Simulation summary

We ran r2SCAN-L on tetragonal Hf3Mn2Pd (P4/mmm) (remark: doubtful: it includes the strain energy of another functional's geometry) and found that its E_f is -0.36 eV per atom.
We ran GGA-PBEsol on orthorhombic TaNbSbO7F (Amm2) and found that its E_f is -2.47 eV per atom.
We ran HSE on the (111) surface of Ba2OsH6 (Fm-3m) (4.6 Å film) and found that its separation of the film's two opposite outermost atomic planes is 2.207 Å and its min. internuclear distance is 1.744 Å.
When the tetragonal RhNiCu2 (100) surface (I-4m2) (3.6 Å film) is calculated with DFT-LDA, the total magnetic moment per atom is 0.09 μB per atom.
We ran optB88-vdW on the cubic MgScCu2 (110) surface (Fm-3m) (8.9 Å film) (remark: doubtful: it includes the strain energy of another functional's geometry) and found that its E_surf is 1.53 J/m².
We ran r²SCAN on neutral V_Pb in tetragonal Zr6Pb2O (P4/mnc) (36-atom cell) and found that its average outward relaxation of the first-neighbor shell around the defect is -0.022 Å and its largest displacement of a host atom is 0.107 Å.
We ran r²SCAN on the tetragonal Cr3NAs (100) surface (I4/mcm) (5.3 Å film) (remark: doubtful: the cells may be in different spin or electronic states, so their differences needn't come from the stated change) and found that its total magnetic moment per atom is 0.80 μB per atom.
When orthorhombic MoPd5CuAg (Fmm2) is calculated with MACE-MPA-0 (machine-learned potential), the mean atomic volume is 15.2 Å³/atom.
We ran r²SCAN on CaScCuS2Te (Cmcm) and found that its cell length a is 3.837 Å, its cell parameter along the b axis is 13.49 Å and its c-axis length is 10.50 Å.
When tetragonal Ca5ZnIn4 (P4/mmm) is calculated with GGA-PBEsol, the density of states within about 0.2 eV of the Fermi energy is 0.481 states/eV per atom, the Hill shear modulus is 18.65 GPa, the Young's modulus (Voigt–Reuss–Hill average) is 48.11 GPa, the C11 is 49.57 GPa, the C12 is 27.27 GPa and the C13 is 36.47 GPa.
When a sheet of AlB2N3 (P63/mcm) (5 layers) is calculated with r2SCAN+rVV10, the cleaving energy is 0.32 J/m².
When hexagonal CaMg6La (P-6m2) is calculated with r²SCAN, the cell length a is 6.935 Å and the c-axis length is 5.257 Å.
When Nb_Al (next to 1 N) in rhombohedral Al6C3N2 (R-3m) (1 in 24) is calculated with r²SCAN (remark: doubtful: the moment doesn't fit the electron count, so bands are partly filled on this k-mesh), the net magnetic moment of the simulation cell (spin only) is 1.896 Bohr magnetons and the maximum atom-resolved spin moment is 0.648 Bohr magnetons.
We ran GGA-PBEsol on the rhombohedral LaScSe2 (11-20) surface (R-3m) (15.9 Å film) and found that its E_surf is 0.95 J/m².
When the tetragonal Ag8In (001) surface (I4/mmm) (8.3 Å film) is calculated with HSE, the work function Φ is 4.18 eV.
We ran MACE-MPA-0 (machine-learned potential) on the (010) surface of Ti2GeO6 (C2/c) (12.3 Å film) and found that its E_surf is 1.41 J/m².